Calculated properties

compound & symmetry & system & method & remark & result \\
\hline
α-Al (110) surface & - & 5.7 Å film & PBE+D3(BJ) & doubtful & D(E) averaged from about 0.2 eV below to about 0.2 eV above E$_F$ 0.443 states/eV per atom \\
Cu$_2$NiSn (100) surface & Pmmn, #59 & 4.3 Å film & DFT-PBEsol & - & mean nearest-neighbour distance 2.511 angstrom; distance between the top and bottom atomic planes of the slab 2.658 angstrom; minimum nearest-neighbour distance 2.473 angstrom \\